Computed values

Al$_4$NP$_3$ in P$\bar{4}$m2 by DFT-PBEsol (remark: doubtful) -> static k value 12.3
Ca$_2$NI in P6$_3$/mmc, +3% biaxial strain in (10$\bar{1}$0), no Poisson relaxation by r2SCAN+D3(BJ)-ATM -> static k value 15.3
ordered BaS$_{0.2}$Se$_{0.8}$ in Immm by DFT-r2SCAN -> static k value 12.7
LaPbSbO$_6$ in P312, ε$_{biax}$ = +1% in the (11$\bar{2}$0) plane by DFT-r2SCAN -> static k value 15.5
ordered Ag$_2$AuTa$_{0.5}$Nb$_{0.5}$Se$_4$ in P$\bar{4}$m2 by DFT-r2SCAN -> static k value 6.2
ordered Mg$_{0.25}$Cd$_{0.75}$Se$_{0.25}$Te$_{0.75}$ in Pmm2, -1% [010] uniaxial strain by DFT-PBEsol (remark: doubtful) -> static k value 10.6
zinc(II) sulfide in R3m, in the ZnSe lattice by DFT-PBEsol -> static k value 11.6; vs measured: unstrained ZnS (sphalerite, F-43m): static permittivity 7.9 (at radio frequency)
BeCdZn2S4 in R3m, +1.5% biaxial strain in the (0001) plane by DFT-PBEsol -> static k value 9.4
BeZn$_3$SeTe$_2$S in Pmm2 by DFT-PBEsol (remark: doubtful) -> static k value 10.3
MgCd₂SeSTe in Cm by DFT-PBEsol (remark: doubtful) -> static k value 9.7
RbLiCdSe2 in I-4m2 by DFT-PBEsol -> static k value 11.2
ordered Cs$_{0.5}$K$_{0.5}$AgO$_2$ in C2 by r2SCAN+D3(BJ) -> static k value 6.6
RbY2InS4 in P-6m2, +1% biaxial strain in the (11-20) plane by DFT-PBEsol -> static k value 18.1
CsVOBrCl$_3$ in P1 by DFT-r2SCAN (remark: doubtful) -> static k value 6.3
Ag2CdI4 in I-42m, +2.4% biaxial strain in the (100) plane by r2SCAN+D4 -> static k value 6.4
TiSi$_3$C$_4$ in Pmm2, ε$_{biax}$ = +1% in the (001) plane by DFT-PBEsol -> static k value 15.1
yttrium scandate in P6$_3$/mmc by DFT-r2SCAN -> static k value 20.0; vs measured: YScO3 (amorphous): static permittivity 17 (film)
AlPS$_2$Te$_2$ in P1 by DFT-PBEsol (remark: doubtful) -> static k value 14.7
Cs3F2I in P-3m1 by DFT-r2SCAN -> static k value 8.0
Y2Tl2SSe3 in P3m1 by DFT-PBEsol -> static k value 22.0
BaCaIn2Al2Te8 in P422, -3% biaxial strain in the (001) plane by DFT-PBEsol (remark: doubtful) -> static k value 14.0
K$_4$H$_2$ClBr in P2/m by DFT-r2SCAN -> static k value 6.3
CsKScBiS$_4$ in P2/m by r2SCAN+D3(BJ) -> static k value 19.7
Ba$_4$PBr$_5$ in Immm by DFT-r2SCAN -> static k value 9.8